First-principles data

Within GGA-PBEsol, polar orthorhombic (Pca21) Hf0.5Zr0.5O2 with Ti on 6.25% of the cation sites ((001) film at -2% biaxial strain, one quasi-random Hf15Zr15Ti2O64 cell) (remark: not checked against measurements) is found to have a mean static dielectric constant at fixed strain of 24.2, an ε_⊥ (static, normal to the film plane, fixed strain) of 25.2, a mean electronic dielectric constant of 5.49, a clamped static relative permittivity along a (long axis) of 21.4, an ε_22(0), electronic plus ionic, at fixed strain of 26.0 and a polar-axis (c) static dielectric constant, strain-clamped of 25.2.
Within r²SCAN, polar orthorhombic Hf₀.₅Zr₀.₅O₂ with Ti substituting for 12.5% of the cations (stress-free, one quasi-random Hf14Zr14Ti4O64 cell) is found to have a mean static dielectric constant at fixed strain of 29.3, a clamped static relative permittivity along a (long axis) of 23.5, an ε_22(0), electronic plus ionic, at fixed strain of 32.0 and a polar-axis (c) static dielectric constant, strain-clamped of 32.5.
Within r²SCAN, Ca-doped polar orthorhombic Hf₀.₅Zr₀.₅O₂ (Pca2₁) with Ca on 3.12% of cation sites and charge-compensating vacancies on 1.56% of O sites ((001) film at +1% biaxial strain, one quasi-random Zr16Hf15CaO63 cell) (remark: not checked against measurements) is found to have a mean static dielectric constant at fixed strain of 24.9, an ε_⊥ (static, normal to the film plane, fixed strain) of 26.4, a mean electronic dielectric constant of 4.80, a clamped static relative permittivity along a (long axis) of 21.2, an ε_22(0), electronic plus ionic, at fixed strain of 27.1 and a polar-axis (c) static dielectric constant, strain-clamped of 26.4.
Within r²SCAN, tetragonal (P42/nmc) Hf0.5Zr0.5O2 with Y on 12.5% of the cation sites, Ti on 6.25% of the cation sites and compensating vacancies on 3.12% of the O sites (stress-free, one quasi-random Hf13Zr13Y4Ti2O62 cell) (remark: the same calculation in r2SCAN+rVV10 missed its lab check; the tetragonal cell is distorted, and is tetragonal only on average) is found to have a mean static dielectric constant at fixed strain of 32.7, a minimum principal value of the static relative permittivity tensor at fixed strain of 21.4, a middle eigenvalue of the static dielectric tensor at fixed strain of 35.7 and a maximum principal static dielectric constant, strain-clamped of 41.0.
Within LDA, a (110) superlattice of rutile TiO2 and SnO2 (2 and 2 cation planes in turn, stress-free, space group P-1, the ideal rutile cell's axes a ≤ b, single domain at 0 K and fixed strain) (remark: the same calculation in r2SCAN+rVV10 missed its lab check; undoped rutile TiO2 comes out much too soft) is found to have a mean static relative permittivity of 52.2, a static permittivity ε_⊥ perpendicular to the layers of 23.5, an ε_s along a of 25.4, a total (electronic + ionic) dielectric constant along b of 24.2 and a static relative permittivity along the c axis of 107.
Sn-substituted anatase TiO₂ (6 Sn on Ti sites per 8 formula units) (one quasi-random cell, stress-free, space group C2/m, the ideal anatase cell's axes a ≤ b, single domain at 0 K and fixed strain) was studied in r²SCAN+rVV10 with PBEsol's Born charges and ε∞ (remark: this method missed its lab check), where its mean static relative permittivity equals 13.2, its ε_s along a equals 13.8, its total (electronic + ionic) dielectric constant along b equals 14.6 and its static relative permittivity along the c axis equals 11.1.
Y/P co-doped tetragonal HfO₂ (P42/nmc) with 9.38% Y and 9.38% P on the cation sites (stress-free, one quasi-random Hf26Y3P3O64 cell) was studied in r²SCAN (remark: the same calculation in r2SCAN+rVV10 missed its lab check; the tetragonal cell is distorted, and is tetragonal only on average; the cell is held, and may deform if free), where its mean static dielectric constant at fixed strain equals 32.4, its minimum principal value of the static relative permittivity tensor at fixed strain equals 23.6, its middle eigenvalue of the static dielectric tensor at fixed strain equals 31.7 and its maximum principal static dielectric constant, strain-clamped equals 41.8.
Within HSE, P42/nmc-phase ZrO₂ with 6.25% Sn cation substitution and uncompensated vacancies on 3.12% of the O sites (stress-free, one quasi-random Zr30Sn2O62 cell) (remark: the same calculation in r2SCAN+rVV10 missed its lab check) is found to have a mean static dielectric constant at fixed strain of 41.8, a minimum principal value of the static relative permittivity tensor at fixed strain of 19.6, a middle eigenvalue of the static dielectric tensor at fixed strain of 52.2 and a maximum principal static dielectric constant, strain-clamped of 53.6.
Within HSE, P21/c monoclinic HfO₂ doped with Si on 6.25% of cation sites, dopants filling adjacent cation planes in turn, planes normal to b of the polar phase (stress-free, Hf30Si2O64 cell) is found to have a mean static dielectric constant at fixed strain of 16.7, a minimum principal value of the static relative permittivity tensor at fixed strain of 14.2, a middle eigenvalue of the static dielectric tensor at fixed strain of 17.0 and a maximum principal static dielectric constant, strain-clamped of 19.0.
La-doped polar orthorhombic Hf₀.₅Zr₀.₅O₂ (Pca2₁) with La on 6.25% of cation sites and charge-compensating vacancies on 1.56% of O sites ((111) film at -1% biaxial strain, one quasi-random Hf15Zr15La2O63 cell) was studied in r²SCAN (remark: not checked against measurements), where its mean static dielectric constant at fixed strain equals 24.2, its ε_⊥ (static, normal to the film plane, fixed strain) equals 25.6, its mean electronic dielectric constant equals 4.84, its clamped static relative permittivity along a (long axis) equals 21.9, its ε_22(0), electronic plus ionic, at fixed strain equals 25.0 and its polar-axis (c) static dielectric constant, strain-clamped equals 25.7.
tetragonal HfO₂ (P42/nmc) with cation sites 6.25% occupied by Al and O sites 1.56% vacant for compensation and 3.12% vacant uncompensated (stress-free, one quasi-random Hf30Al2O61 cell) was studied in r²SCAN (remark: the same calculation in r2SCAN+rVV10 missed its lab check; the tetragonal cell is distorted, and is tetragonal only on average), where its mean static dielectric constant at fixed strain equals 26.8, its minimum principal value of the static relative permittivity tensor at fixed strain equals 20.7, its middle eigenvalue of the static dielectric tensor at fixed strain equals 28.7 and its maximum principal static dielectric constant, strain-clamped equals 31.0.
Within r²SCAN+rVV10 with PBEsol's Born charges and ε∞, a perovskite-type SrTiO₃/BaTiO₃ superlattice with (111) interfaces (2 and 2 cation planes in turn, stress-free, space group Cm, pseudocubic axes a ≤ b ≤ c, single domain at 0 K and fixed strain) (remark: this method missed its lab check; the cell is polar, so this may be a frozen ferroelectric's response; omits the quantum motion that keeps real SrTiO3 non-polar) is found to have a mean static relative permittivity of 107, a static permittivity ε_⊥ perpendicular to the layers of 115, an ε_s along a of 118, a total (electronic + ionic) dielectric constant along b of 113 and a static relative permittivity along the c axis of 88.5.
Lu/Nb co-doped tetragonal Hf₀.₅Zr₀.₅O₂ (P42/nmc) with 12.5% Lu and 12.5% Nb on the cation sites (stress-free, one quasi-random Hf12Zr12Lu4Nb4O64 cell) was studied in GGA-PBEsol (remark: the same calculation in r2SCAN+rVV10 missed its lab check), where its mean static dielectric constant at fixed strain equals 40.5, its minimum principal value of the static relative permittivity tensor at fixed strain equals 22.9, its middle eigenvalue of the static dielectric tensor at fixed strain equals 46.4 and its maximum principal static dielectric constant, strain-clamped equals 52.2.
Within LDA, ZrO₂ with the monoclinic P21/c structure and 9.38% cationic substitution by Ce (stress-free, one quasi-random Zr29Ce3O64 cell) is found to have a mean static dielectric constant at fixed strain of 20.7, a minimum principal value of the static relative permittivity tensor at fixed strain of 17.3, a middle eigenvalue of the static dielectric tensor at fixed strain of 21.4 and a maximum principal static dielectric constant, strain-clamped of 23.4.
Within GGA-PBEsol, La/Ta co-doped tetragonal ZrO₂ (P42/nmc) with 6.25% La and 6.25% Ta on the cation sites (clamped to the polar phase's (001) plane at 0% biaxial strain, in its own lowest orientation, one quasi-random Zr28La2Ta2O64 cell) (remark: the same calculation in r2SCAN+rVV10 missed its lab check) is found to have a mean static dielectric constant at fixed strain of 67.1, a zero-frequency out-of-plane permittivity, strain-clamped, with in-plane fourfold axis of 102.0, a minimum principal value of the static relative permittivity tensor at fixed strain of 22.0, a middle eigenvalue of the static dielectric tensor at fixed strain of 71.8 and a maximum principal static dielectric constant, strain-clamped of 107.4.
the 4-formula-unit SrTiO₃ perovskite supercell with 1 Ga substituted for Ti and 1 F for O (lowest arrangement found, stress-free, space group Pm, pseudocubic axes a ≤ b ≤ c, single domain at 0 K and fixed strain) was studied in LDA (remark: the same calculation in r2SCAN+rVV10 missed its lab check; the cell is polar, so this may be a frozen ferroelectric's response; omits the quantum motion that keeps real SrTiO3 non-polar), where its mean static relative permittivity equals 76.2, its ε_s along a equals 67.4, its total (electronic + ionic) dielectric constant along b equals 58.6 and its static relative permittivity along the c axis equals 103.